Computed values

* Mo5Si3 (I4/mcm), Si on Mo's site paired with one Mo vacancy: DFT-PBEsol (remark: not checked against measurements) complex binding energy (Mo vacancy and Si on Mo's site, > 0 is attractive) -0.20 eV
* the product complex of the gas-phase protolysis Rh(Me-amd)(CO)2 + HCl → RhCl(CO)2 + HMe-amd, singlet; HMe-amd: N,N'-dimethylacetamidine, Me-amd: N,N'-dimethylacetamidinate: ωB97X-D3(BJ) Rh–N separation for the bond that undergoes scission in the reaction 2.10 Å, bond order (Mayer) of the Rh–N bond broken on going from reactants to products 0.34, H–Cl separation for the bond that undergoes scission in the reaction 2.44 Å, bond order (Mayer) of the H–Cl bond broken on going from reactants to products 0.08, Rh-Cl bond distance (bond that forms during the reaction) 2.34 Å, Mayer bond order of the new Rh–Cl bond made by the reaction 0.72
* F-43m GaAs containing 6.9×10²⁰ cm⁻³ of Sn_Ga defects (3.12% of Ga sites), periodic dopants in the neutral charge state, lattice vectors of the r2SCAN-relaxed undoped host, spin-orbit effects omitted: HSE06 on r²SCAN geometries (remark: this method missed its lab check) calculated bandgap shift of the undoped host with the same number of added electrons and a uniform compensating background -0.016 eV
* an N vacancy in a stack of amorphous HfO2 between TiN(111) electrodes with 5.2 more O per nm², 3.6 Å inside the electrode from interface 1, at a site bonded to 6 Ti, 8.6×10¹³ per cm²: DFT-r2SCAN (remark: one site in one model; not checked against measurements) defect formation energy, EF set by the metal electrode, μ from the total energy of the N2 molecule 3.06 eV